DFT results

compound & symmetry & case & expt. & functional & remark & result \\
\hline
Ta5Pd2 & I4/mmm & Hf substituting for Ta (next to 5 Pd and 9 Ta), 1 in 25 & - & optPBE-vdW & - & density of states within about 0.4 eV of the Fermi level 0.881 states/eV per atom \\
SnGe4Si & I-4m2 & (100) surface, 8.2 Å film, hydrogen-capped & - & LAK & doubtful: it includes the strain energy of another functional's geometry & surface energy relative to the bulk and H2 molecules 0.221 J/m² \\
HgZn$_{3}$S$_{4}$ & Pm & selenium at the sulfur position (Se$_{S}$) (site 3 of 4), 1 of 16 replaced & - & mBEEF & doubtful: it includes the strain energy of another functional's geometry & substitution energy 0.24 eV \\
UPAs & P4/nmm & (100) surface, 7.6 Å film & - & PBEsol & - & surface energy 1.62 J/m2 \\
Ta6Ru5Rh & C2/m & - & - & PET-OMAD-S (machine-learned potential) & without LO-TO splitting & highest zone-center phonon 235 cm-1 \\
CuPS(010) surface & Pnma & d$_{slab}$ = 5.3 Å & - & r2SCAN & - & ionization potential 5.05 eV \\
Mn$_{2}$Fe$_{4}$Ni(0001) surface & R$\bar{3}$m & d$_{slab}$ = 13.9 Å & - & PBEsol & - & magnetic moment 0.66 μB/atom \\
CoCu2 & P-6m2 & (11-20) surface, 3.7 Å film & - & r2SCAN & - & work function 4.42 eV \\
CaCO3 & P-1 & (001) surface, 6.2 Å film & CaCO3 (R-3c): surface energy 0.23 J/m² (single crystal, 298 K) & mBEEF & doubtful: it includes the strain energy of another functional's geometry & surface energy 0.41 J/m2 \\
InAl$_{4}$N$_{5}$ & Imm2 & neutral indium antisite on the aluminum site (In$_{Al}$) (site 1 of 2), 50-atom supercell, referenced to the pure elements & - & r2SCAN+D4 & doubtful: it includes the strain energy of another functional's geometry & formation energy 3.47 eV \\
zinc-blende MgS & - & - & - & PET-OMat-S (machine-learned potential) & - & longitudinal speed of sound in a polycrystal 6.337 km/s; transverse speed of sound in a polycrystal 3.107 km/s; elastic Debye temperature 364.8 K \\
MgZn7O8 & I-42m & P substituting for O (next to 4 Zn), 1 in 16 & - & vdW-DF-C09 & doubtful & net spin moment of the cell 0.333 μB; largest spin moment on one atom 0.149 μB \\
H6AlO4I & C2/c & S substituting for I, 1 in 4 & - & SOGGA & - & net spin moment of the cell 1 μB; largest spin moment on one atom 0.508 μB \\
TiNiSi$_{2}$ & - & (100) surface slab, slab thickness of about 11 Å, indexed in the ordered cell, Ti atoms nearest the surface replaced with Hf & - & rev-vdW-DF2 & - & work function 4.48 eV \\
Nb$_{4}$VGa$_{3}$(101) surface & I4/mcm & d$_{slab}$ = 8.9 Å & - & HSE06 & - & work function 4.04 eV \\
InGa$_{2}$Al$_{3}$Sb$_{6}$ & Pm & zinc at the gallium position (Zn$_{Ga}$) (site 1 of 2), 1 of 8 replaced & - & HSE06 & - & calculated widest gap near the Fermi level 1.261 eV; calculated gap between filled and empty levels 0.000 eV \\
SnGeSSe3 & P21/m & sheet, 2 layers & - & HSE06+D3 & - & calculated smallest direct gap 1.060 eV \\
SrCuMnGe2 & I-4m2 & (100) surface, 4.2 Å film & - & HSE06 & - & density of states within about 0.2 eV of the Fermi level 0.256 states/eV per atom; spin polarisation near the Fermi level 96.68 %; largest spin moment on one atom 4.152 μB \\
Co$_{3}$Ag & P$\bar{6}$m2 & - & - & MACE-MPA-0 (machine-learned potential) & - & shear modulus (Hill average) 62.80 GPa; Young's modulus (Hill average) 165.8 GPa; elastic constant C11 273.1 GPa; elastic constant C12 134.0 GPa; elastic constant C13 74.96 GPa; elastic constant C33 271.4 GPa \\
In3GaSe3S & - & Zn substituting for Ga (next to 1 In, 1 S and 2 Se) in a sheet, 1 in 4 & - & HSE06 & - & electron affinity 5.32 eV \\
paolovite (Pd$_{2}$Sn) & - & molybdenum at the tin position (Mo$_{Sn}$), 1 of 8 replaced & - & PBEsol & - & density of states within about 0.4 eV of the Fermi level 0.535 states/eV per atom \\
Au$_{4}$Ag$_{5}$ & I4/mmm & - & - & r2SCAN & - & density of states within about 0.2 eV of the Fermi level 0.261 states/eV per atom \\
Sr2Au3Bi & Fmmm & - & - & HSE12s & - & density of states within about 0.4 eV of the Fermi level 0.252 states/eV per atom \\
Sr$_{7}$Pd$_{2}$Ag$_{2}$ & Imm2 & neutral silver vacancy (V$_{Ag}$) (7-fold site), 33-atom simulation cell & - & HSE06 & - & density of states within about 0.4 eV of the Fermi level 0.527 states/eV per atom \\